hydrogen interstitial in low-density a-InGaZnO<sub>4</sub> with a density of 4.75 g cm⁻³, 168-atom sample no. 5; HSE06 + transition-state theory with r2SCAN prefactors (remark: a learned potential made the glass; the activation energy is too high, to judge by measurements); activation energy E<sub>a</sub> for diffusion of the defect with charge +1 between 100 and 400 °C 1.52 eV; Arrhenius pre-exponential of the diffusivity as log10(D<sub>0</sub> in cm²/s), q = +1, T = 100–400 °C -1.1
an O vacancy in amorphous In2O3, 180-atom sample no. 7; r2SCAN + transition-state theory (remark: a learned potential made the glass; not checked against measurements; corrected for the glass's own relaxation); activation energy E<sub>a</sub> for diffusion of the defect with charge +2 between 100 and 400 °C 1.57 eV; Arrhenius pre-exponential of the diffusivity as log10(D<sub>0</sub> in cm²/s), q = +2, T = 100–400 °C 0.7
O-site vacancy in amorphous quaternary In–Ga–Zn–O, In:Ga:Zn = 3:1:1, 168-atom sample no. 2; r2SCAN + transition-state theory (remark: a learned potential made the glass; not checked against measurements); activation energy E<sub>a</sub> for diffusion of the defect with charge +2 between 100 and 400 °C 1.61 eV; Arrhenius pre-exponential of the diffusivity as log10(D<sub>0</sub> in cm²/s), q = +2, T = 100–400 °C -1.6
interstitial H in a non-crystalline In-Ga-Zn mixed oxide (In:Ga:Zn = 2:1:2 by moles of metal), 161-atom sample no. 7; DD-PBE0 + transition-state theory with r2SCAN prefactors (remark: a learned potential made the glass; the activation energy is too high, to judge by measurements); activation energy E<sub>a</sub> for diffusion of the defect with charge +1 between 100 and 400 °C 1.40 eV; Arrhenius pre-exponential of the diffusivity as log10(D<sub>0</sub> in cm²/s), q = +1, T = 100–400 °C -0.7